1. the gas-phase reaction SiF3(O2CH) → SiHF3 + CO2: CCSD(T)//PBE0-D3(BJ) (remark: not checked against measurements) reaction enthalpy at 298 K 64.8 kJ mol⁻¹
2. aqueous-phase scission of the silicon–germanium bond in SiH(OH)$_{2}$-GeH$_{3}$ (a molecular model for SiGe) by the F⁻ ion, 3 extra explicit H2O, [etchant] = 1 M, associative pathway: r2SCAN-D4/SMD//B3LYP-D4 (remark: this method missed its lab check; ωB97M-V's barriers for Ge and SiGe are far above those from measured etch rates) Gibbs free energy barrier at 25 °C (largest rise from the reactants or any preceding minimum) 36.3 kJ mol⁻¹, log10 k (Eyring, per bond, k in s⁻¹, 25 °C, 1 M etchant) 6.4
3. Au_2 cluster on monolayer WS$_{2}$, putative global minimum, unreacted with the surface: PBEsol (remark: the same calculation in r2SCAN+rVV10 missed its lab check) binding energy per atom relative to isolated adatoms (positive = bound) 1.08 eV, detachment energy of one atom to an isolated adatom 2.17 eV, energy per atom above the bulk-metal reference 1.74 eV, binding energy per atom relative to free atoms (positive = bound) 1.99 eV
4. non-crystalline In-Zn oxide of metal composition In:Zn = 1:2, In atom (bonded to 5 O; 3.84 Å from the defect) at an O vacancy (charge 0; the missing O was bonded to 2 In and 3 Zn; nearest metals Zn at 2.0 Å, In at 2.0 Å, Zn at 2.1 Å, In at 2.2 Å and Zn at 2.5 Å): HSE06 on r2SCAN geometries (remark: such values missed their lab check, which had only other elements; a learned potential made the glass; it may ionize in a larger cell) ¹¹⁵In quadrupolar coupling constant C_Q -152 MHz
5. a-Si$_{3}$N$_{4}$ with an areal density of 4.3 per nm² for NH$_{2}$ and 4.3 per nm² for NH, reaction [C4H10N]H* + Hf(NMe2)4 → [C4H10N]Hf(NMe2)3* + HNMe2 (Hf(NMe2)4 = tetrakis(dimethylamido)hafnium) at a full inhibitor layer of butylamine (bound by BuNH2 → C4H11N*; 1.7 per nm²), A = 1.16 nm² per cell: optB88-vdW//r2SCAN+rVV10 (remark: not checked against measurements; its edge-sharing tetrahedra may be unusually reactive; one patch of a glass that a learned potential made; other bonds change too; the slab has a lower form) reaction energy to the adsorbed products, relative to the separated reactants -1.58 eV, ΔE, separated reactants → separated products -1.08 eV
6. amorphous Ga-Zn oxide (Ga:Zn = 1:2), Ga atom (neighbours O at 1.85, 1.86, 1.86 and 1.90 Å; nearest metal Ga at 2.93 Å; 2.84 Å from the defect) at interstitial H (charge +1; as a hydroxyl; nearest metals Zn at 2.5 Å, Zn at 2.7 Å, Zn at 2.8 Å, Ga at 2.8 Å and Ga at 3.1 Å): HSE06 on r2SCAN geometries (remark: such values missed their lab check; a learned potential made the glass; includes a lasting rearrangement of the glass) gallium-71 quadrupolar coupling C_Q -10.0 MHz, asymmetry parameter η of the electric field gradient tensor 0.81
7. gaseous AlH2(NHtBu), name: (tert-butylamido)dihydridoaluminium: ωB97M-V//ωB97X-D3(BJ) IE_v 8.89 eV
8. amorphous InGaZnO$_{4}$ surface bearing 6.9 OH groups per nm², reaction O-In(NMe2)2* + H2O → O-In(NMe2)(OH)* + HNMe2 (co-reactant's ligand exchange; following O-H* + In(NMe2)3 → O-In(NMe2)2* + HNMe2; the grafted In is bonded to one O and one OH of the surface), A = 1.16 nm² per surface cell: rev-vdW-DF2//r2SCAN+rVV10 (remark: not checked against measurements; one patch of a glass that a learned potential made) adsorption energy before reaction (negative if bound) -0.64 eV, energy of reaction between isolated reactants and isolated products 0.03 eV, reaction energy ΔE, separated reactants → separated products, at the most favorable site found -0.26 eV, ΔE$_{rxn}$ from the separated reactants to the adsorbed products, prior to desorption -1.28 eV, desorption energy of the gaseous product 1.31 eV
9. *CH$_{3}$CHNCH$_{3}$ → *CH$_{3}$CNCH$_{3}$ + *H on RuAl(100) (Al-terminated): rev-vdW-DF2 (remark: not checked against measurements) reaction energy with each species adsorbed separately 0.00 eV
10. amorphous Ga-Zn oxide (Ga:Zn = 1:1), O atom (neighbours Ga at 1.85 Å (which has 4 O), Zn at 2.01 Å (5 O), Zn at 2.04 Å (4 O), Zn at 2.07 Å (4 O); 2.53 Å from the defect) at interstitial H (charge 0; as H on metal; nearest metals Zn at 1.7 Å, Zn at 1.8 Å, Ga at 3.2 Å, Ga at 3.3 Å and Ga at 3.3 Å): HSE06 on r2SCAN geometries (remark: a learned potential made the glass; the structure isn't a minimum in HSE06; this form is never the stable one in HSE06) local s spin magnetization inside the PAW sphere 0.005 electrons, atomic p spin population (PAW sphere) 0.106 electrons
11. amorphous SiO2 with 4.1 OH per nm², reaction O-H* + AlEt3 → O-AlEt2* + C2H6 (AlEt3 = triethylaluminium), 1.45 nm² cell: HSE06-D3(BJ)//r2SCAN+rVV10 (remark: r2SCAN+rVV10 missed its lab check on barriers; one patch of a glass that a learned potential made; the slab has a lower form) activation energy from the adsorbed state 0.23 eV, transition-state energy relative to the separated reactants -1.01 eV
12. atomic F adsorbed on AlN(0001), with three F for every four top Al atoms, at an adsorbate coverage of 1.00 per square nanometre: r2SCAN+rVV10 (remark: the slab has an unscreened polarization field; a bond of the surface opens) d$_{min}$(F_ads-Al_surf) 1.95 Å
13. Mo(110): SiH$_{3}$OC(CH$_{3}$)(CHC(CH$_{3}$)(O))* -> SiH$_{2}$OC(CH$_{3}$)(CHC(CH$_{3}$)(O))* + H*: optB88-vdW//rev-vdW-DF2 (remark: the same calculation in rev-vdW-DF2 missed its lab check; a lower, chelated state may have been missed; it probably has a faster way to split) barrier height from the adsorbed reactant to the transition state 0.06 eV
14. oxidative addition reaction PtCl2(CO) + Si2H6 → Pt(SiH3)2Cl2(CO) in the gas phase: CCSD(T)//ωB97X-D3(BJ) (remark: the same calculation in ωB97M-V missed its lab check on transition metals' reaction enthalpies; a species has a lower, rearranged form) enthalpy of reaction at 298 K -175.5 kJ mol⁻¹
15. surface step SiH$_{3}$OH(ads) → SiH$_{3}$(ads) + OH(ads) on CsCl-structured RuSi(110) with mixed Ru/Si termination: optB88-vdW//rev-vdW-DF2 (remark: the same calculation in rev-vdW-DF2 missed its lab check; it probably has a faster way to split) barrier height from the adsorbed reactant to the transition state 0.84 eV, apparent activation energy relative to the gas-phase reactant -0.72 eV
16. three-coordinated Si dangling-bond site (all three neighbours O) near the interface of SiO$_{2}$ on a Si(110) substrate, interface model 2, 3.5 Å into the amorphous SiO2 from interface 1, total charge 0, reaction: Si• + H2 → Si-H + H: r2SCAN (remark: one path at one site in one model; the same calculation in HSE06 missed its lab check) E$_{a}$ (forward) 0.63 eV, E$_{TS}$ − E$_{FS}$ 0.19 eV, ΔE$_{rxn}$ 0.44 eV
17. vacuum-separated Hf$_{0.5}$Zr$_{0.5}$O$_{2}$ (011) slab containing 8 cation planes and constructed from the non-centrosymmetric orthorhombic structure (space group Pca2_1), polar along c, Hf and Zr ordered in alternate layers, after adsorption of 1 HCl on each face of the 37 Å² cell: r2SCAN on r2SCAN+rVV10 geometries (remark: not checked against measurements) E(parent bulk) − E(monoclinic P21/c bulk) 54.6 meV per cation
18. Hf$_{0.5}$Zr$_{0.5}$O$_{2}$ in the tetragonal P42/nmc phase with 6.25% silicon substitution on the cation sublattice, film constrained in plane to the (111) net of the polar phase, biaxially strained by +2%, own lowest-energy orientation, alloy modeled by one Hf$_{15}$Zr$_{15}$Si$_{2}$O$_{64}$ SQS: r2SCAN (remark: the same calculation in r2SCAN+rVV10 missed its lab check; the tetragonal cell is distorted, and is tetragonal only on average) average low-frequency dielectric constant at constant strain 28.8, out-of-plane static dielectric constant (constant strain, fourfold axis ~55° from the surface normal) 26.0, lowest principal static dielectric constant at constant strain 21.6, intermediate principal static κ at fixed strain 28.9, largest principal static ε$_{r}$ at constant strain 36.0
19. gaseous WMe, name: methyltungsten: binary-encounter-Bethe (BEB) theory on Hartree-Fock orbitals with an ωB97M-V threshold (remark: not checked against measurements; Hartree-Fock's electronic state may differ from DFT's) electron-impact total ionization cross section (TICS) at 8 eV 0.111 Å², electron-impact total ionization cross section (TICS) at 10 eV 0.777 Å², electron-impact total ionization cross section (TICS) at 12 eV 1.84 Å², electron-impact total ionization cross section (TICS) at 15 eV 3.40 Å², electron-impact total ionization cross section (TICS) at 20 eV 5.71 Å², electron-impact total ionization cross section (TICS) at 30 eV 8.27 Å²
20. Li$_{3}$In$_{2}$ [R$\bar{3}$m, No. 166], structure optimized with r2SCAN: r2SCAN with spin–orbit coupling + Boltzmann transport with a constant relaxation time (remark: the same calculation in r2SCAN missed its lab check on Hall coefficients for a constant mean free path) ordinary Hall effect (OHE) coefficient in a weak a-axis magnetic field at 295 K (negative for electrons) 1.73 ×10⁻¹⁰ m³/C, normal Hall coefficient at 295 K in a weak magnetic field parallel to c (negative for n-type conduction) 4.84 ×10⁻¹⁰ m³/C, direction-averaged initial slope dρ_H/dB of the ordinary Hall resistivity at 295 K (negative if electron-like) 2.77 ×10⁻¹⁰ m³/C
21. a single Rh adatom on monolayer MoS2, unreacted with the surface: PBEsol (remark: the same calculation in r2SCAN+rVV10 missed its lab check) −E$_{ads}$, relative to the free atom (positive for stable adsorption) 3.85 eV
22. CHNH adsorbate on the Si/Ti-terminated Ti$_{5}$Si$_{3}$(0001) facet: RPBE//rev-vdW-DF2 (remark: the same calculation in rev-vdW-DF2 missed its lab check; its magnetic state may differ from rev-vdW-DF2's; the program warned about an electronic state) E$_{form}$ (ref. CH$_{4}$(g), NH$_{3}$(g), H$_{2}$(g)) 0.42 eV
23. an adlayer of NH3 on Si-terminated NiSi2(111), 1.15 nm² cell: r2SCAN+rVV10//rev-vdW-DF2 (remark: not checked against measurements) ΔE$_{ads}$ per adsorbate (mean, 0.9 nm^-2, negative = exothermic) -0.95 eV, ΔE$_{ads}$ per adsorbate (mean, 3.5 nm^-2, negative = exothermic) -0.67 eV, ΔE$_{ads}$ per adsorbate (mean, 4.3 nm^-2, negative = exothermic) -0.54 eV, ΔE$_{ads}$ per adsorbate (mean, 5.2 nm^-2, negative = exothermic) -0.42 eV
24. non-crystalline In-Zn oxide of metal composition In:Zn = 1:5, O atom (bonded to 2 In and 2 Zn; 2.83 Å from the defect) at interstitial H (charge +1; as a hydroxyl; nearest metals Zn at 2.4 Å, Zn at 2.5 Å, Zn at 2.6 Å, Zn at 2.6 Å and Zn at 2.7 Å): r2SCAN (remark: not checked against measurements; a learned potential made the glass; includes a lasting rearrangement of the glass; without the cell's charged background, about 0.2 eV higher per unit of positive charge; with the core hole its sign may differ) initial-state O 1s core-level binding energy shift relative to the O average in the defect-free film -0.01 eV, defect-induced initial-state shift in the O 1s binding energy of the same atom 0.09 eV